{"compound": "C49-TiSi2", "system": "neutral V_Si (8-fold site), 30-atom supercell, Ti-rich conditions", "method": "DFT-PBEsol", "formation energy E_f [eV]": 0.52}
{"compound": "Ga7Te10", "space_group": "No. 155", "system": "neutral V_Te (site 2 of 5), 34-atom supercell, Te-rich conditions", "method": "MS2", "remark": "doubtful: it includes the strain energy of another functional's geometry", "formation energy E_f [eV]": 1.03}